tetragonal Pt3Pd5 (I-4m2) by PET-OMat-S (machine-learned potential) => compression modulus 193 GPa
NaCl-type CuH by AM05 => compression modulus 158 GPa [observed: CuH (P63mc): bulk modulus = 72.5 GPa (298 K, DAC XRD compression)]